{"compound": "quartz (silica)", "space_group": "P3221", "system": "Bi_Si center", "method": "G0W0@r²SCAN + r²SCAN relaxation energies", "remark": "spin-orbit coupling matters here, and is left out; a charge may not be stable; an unsure finite-size correction; may be too deep; the host's gap may be too narrow; not converged with the cell's size; not checked against measurements", "transition level (-3/-1) above E_v [eV]": 8.96}
{"compound": "β-molybdenum disilicide", "space_group": "P6222", "system": "Fe_i center", "method": "DD-RSH-CAM", "remark": "an unsure finite-size correction; a lower state may be missing; may be too deep; less sure for a partly filled d or f shell; a charge may not be stable; this method missed its lab check", "acceptor level (-1/0) above E_v [eV]": 0.25, "acceptor level (-1/0) below E_c [eV]": 0.11}
{"compound": "same-plane pair of adjacent sulfur vacancies in an isolated GaS monolayer", "method": "r²SCAN+rVV10 + SOC", "remark": "such values missed their lab check", "double donor level (+1/+2) above E_v [eV]": -0.30, "double donor level (+1/+2) below E_c [eV]": 3.10, "charge-state transition energy E(+2/+1) on the absolute vacuum scale [eV]": -6.79, "donor level (0/+1) above E_v [eV]": 0.31, "donor level (0/+1) below E_c [eV]": 2.49, "charge-state transition energy E(+1/0) on the absolute vacuum scale [eV]": -6.18}
{"compound": "C-for-N substitution in a suspended h-BN monolayer", "method": "dielectric-dependent range-separated hybrid r²SCAN", "remark": "such values missed their lab check", "donor level (0/+1) above E_v [eV]": 0.36, "charge-state transition energy E(+1/0) on the absolute vacuum scale [eV]": -7.48, "acceptor level (-1/0) above E_v [eV]": 4.33, "charge-state transition energy E(0/-1) on the absolute vacuum scale [eV]": -3.51}
{"compound": "single C atom adsorbed on a suspended 2H-MoS2 monolayer", "method": "HSE", "remark": "the same atoms are lower as another defect; such values missed their lab check", "acceptor level (-1/0) above E_v [eV]": 2.28, "acceptor level (-1/0) below E_c [eV]": -0.06, "charge-state transition energy E(0/-1) on the absolute vacuum scale [eV]": -4.09}
{"compound": "boron carbide", "space_group": "Cm", "system": "Al_i center", "method": "HSE", "remark": "a lower state may be missing; the host's gap may be too narrow; this method missed its lab check", "transition level (+1/+3) above E_v [eV]": 1.64, "transition level (+1/+3) below E_c [eV]": 2.15, "transition level (-1/+1) above E_v [eV]": 2.55, "transition level (-1/+1) below E_c [eV]": 1.25, "double acceptor level (-2/-1) above E_v [eV]": 3.32, "double acceptor level (-2/-1) below E_c [eV]": 0.48}
{"compound": "β-silicon nitride", "system": "Re_Si center, total spin moment of 1 μB in the -4 charge state and 2 μB in the -5 charge state, with a metastable structure in the -5 charge state", "method": "HSE", "remark": "one charge is never the lowest (negative U); an unsure charge correction; one charge would lose its carrier to a band", "transition level (-5/-4) above E_v [eV]": 5.85, "transition level (-5/-4) below E_c [eV]": -0.09}
{"compound": "monoclinic hafnia", "space_group": "P21/c", "system": "Cd_Hf center, lowest-energy structure taken separately for each charge", "method": "r²SCAN", "remark": "not checked against measurements", "transition level (-2/0) above E_v [eV]": 0.45, "pressure coefficient of the energy separation from the VBM up to the (0/-2) level [meV/GPa]": 4, "pressure coefficient of E_C − ε(0/-2) [meV/GPa]": 1}
{"compound": "wurtzite aluminum nitride", "system": "Hg_Al center, total spin moment of 1 μB in the 0 charge state and 0 μB in the -1 charge state", "method": "DD-r²SCAN", "acceptor level (-1/0) above E_v [eV]": 1.71, "acceptor level (-1/0) below E_c [eV]": 4.94}
{"compound": "Br substitutional at the Te site of freestanding single-layer 2H-MoTe2", "method": "r²SCAN+rVV10 + SOC", "remark": "such values missed their lab check", "donor level (0/+1) above E_v [eV]": 0.63, "donor level (0/+1) below E_c [eV]": 0.41, "charge-state transition energy E(+1/0) on the absolute vacuum scale [eV]": -4.31, "acceptor level (-1/0) above E_v [eV]": 1.17, "acceptor level (-1/0) below E_c [eV]": -0.14, "charge-state transition energy E(0/-1) on the absolute vacuum scale [eV]": -3.77}
{"compound": "LiNbO3-type lithium tantalate", "system": "Cl_i center", "method": "r²SCAN with HSE06 band edges", "remark": "a lower state may be missing; a charge may not be stable; the host's gap is unsure; the guest may have taken a host atom's site", "triple donor level (+2/+3) above E_v [eV]": 1.88, "triple donor level (+2/+3) below E_c [eV]": 3.56, "double donor level (+1/+2) above E_v [eV]": 1.92, "double donor level (+1/+2) below E_c [eV]": 3.52}
{"compound": "cubic STO", "space_group": "Pm-3m", "system": "Sb_Sr center", "method": "HSE", "remark": "the host's gap is unsure", "transition level (+1/+3) above E_v [eV]": 1.43, "transition level (+1/+3) below E_c [eV]": 1.90}
{"compound": "ferroelectric lithium niobate", "system": "C_O center", "method": "r²SCAN with HSE06 band edges", "remark": "the host's gap is unsure", "transition level (-2/+4) above E_v [eV]": 3.38, "transition level (-2/+4) below E_c [eV]": 1.65}
{"compound": "anatase (titanium dioxide)", "system": "P_O center", "method": "r²SCAN with HSE06 band edges", "remark": "a charge may not be stable; the host's gap is unsure; this method missed its lab check", "transition level (-1/+5) above E_v [eV]": 3.40, "transition level (-1/+5) below E_c [eV]": 0.23}
{"compound": "α-aluminum oxide", "system": "C_O center, lowest-energy structure taken separately for each charge", "method": "HSE", "remark": "not checked against measurements", "acceptor level (-1/0) above E_v [eV]": 3.76, "pressure coefficient of the energy separation from the VBM up to the (0/-1) level [meV/GPa]": 10, "pressure coefficient of E_C − ε(0/-1) [meV/GPa]": 41}
{"compound": "Pt-site vacancy in a freestanding monolayer of the 1T polytype of PtS2", "method": "HSE", "remark": "the defect holds the carrier little better than the perfect sheet does; an unsure charge correction; such values missed their lab check", "double acceptor level (-2/-1) above E_v [eV]": 2.96, "double acceptor level (-2/-1) below E_c [eV]": -0.27, "charge-state transition energy E(-1/-2) on the absolute vacuum scale [eV]": -4.05}